Calculated properties

We ran DFT-r2SCAN on AuCu3-type UGe3 and found that its energy of formation is -0.3 eV/atom. Experimentally, UGe3 (Pm-3m) has a formation enthalpy of -25.5 kcal/mol (298 K).
We ran r²SCAN+rVV10 on PbSnO3 (lead tin oxide) in R-3, no. 148 and found that its density-of-states mass of the electrons is 3.44 mₑ, its electron mass in the lightest direction is 0.62 mₑ, its electron mass in the heaviest direction is 2.20 mₑ, its electrons' distance to the next band at their edge is 1.83 eV, its density-of-states mass of the holes is 5.65 mₑ and its hole mass in the lightest direction is 1.19 mₑ.
When the NV⁻ center in 3C-SiC under (−0.5, −0.5, −0.5)% strain is calculated with VASP (PBE), the zero-field splitting D is 1726 MHz, the rhombic splitting E is 2.37 MHz, the contact coupling a of ¹³C at C1 is 43.8 MHz and the dipolar coupling b of ¹³C at C1 is 22.0 MHz.
When CaMgSc2O5 (calcium magnesium scandium oxide) in Cmcm, no. 63 is calculated with DFT-r2SCAN, the theoretical least direct gap is 4.24 eV.
When rutile FeF2 is calculated with DFT-r2SCAN, the mean surface energy of the equilibrium shape is 0.64 J/m², the share of the equilibrium shape on its main form of face is 52 %, the flatness of the equilibrium shape is 1.32, the elongation of the equilibrium shape is 1, the sphericity of the equilibrium shape is 0.94 and the formation energy of a 5 nm particle is -2.308 eV per atom.
When Nb3NiSi3 in Immm is calculated with DFT-PBEsol, the energy of formation is -0.7 eV/atom.
When Ag2PdTiO6 (silver palladium titanium oxide) in C2/m, no. 12 is calculated with rev-vdW-DF2, the volume is 14 Å³/atom.
We ran DFT-r2SCAN on Na3LiMo2O8 in C2/c and found that its electronic permittivity by r2SCAN is 2.84.
When a (311)-oriented intermetallic Hf3Mo surface in Fm-3m, no. 225 is calculated with r²SCAN+rVV10, the work function is 3.5 eV.
We ran DFT-r2SCAN on K8O10P2 in C2/m, no. 12 and found that its density is 2.47 g/cm³, its energy above competing phases is 74 meV/atom and its cohesive energy is 4.18 eV/atom.
We ran rev-vdW-DF2 on YOI in R-3m, no. 166 and found that its volume is 23 Å³/atom.
When Ni4GeSi in Pnma is calculated with DFT-r2SCAN, the net moment is 0.0 μB/atom.
When rock-salt LaN in Fm-3m is calculated with r²SCAN+rVV10, the density is 6.86 g/cm³ and the cohesive energy is 6.10 eV/atom. Measurements on it find a density of 6.73 g/cm³ and a cohesive energy of 1205 kJ/mol (heats of formation).
When a (101)-oriented orthorhombic WP surface is calculated with DFT-PBE, the surface energy is 1.4 J/m2.
We ran DFT-r2SCAN on intermetallic NaHf4IrBi2 in I4/mcm, no. 140 and found that its net moment is 0.0 μB/atom.
We ran DFT-r2SCAN on layered α-AlLiO2 and found that its electronic permittivity by r2SCAN is 2.91.